Computed values

With derived from the RPA on formation and cohesion (on PBEsol's orbitals), we obtain for trigonal Pd2In3 in #164 an energy of formation of the compound per atom of indium at the RPA level of -0.90 eV. With derived from the RPA on formation and cohesion (on PBEsol's orbitals), we obtain for CsCl-type LaIn in #221 an energy of formation of the compound per atom of indium at the RPA level of -1.12 eV.